First-principles data

cubic perovskite lanthanum aluminate was studied in MACE-MPA-0 (machine-learned potential), where its ΔE relative to I4/mcm equals 6.03 meV atom⁻¹.

hexagonal yttrium orthoaluminate was studied in AM05 (remark: doubtful: it includes the strain energy of another functional's geometry), where its ΔE relative to I4/mcm equals 59.20 meV atom⁻¹.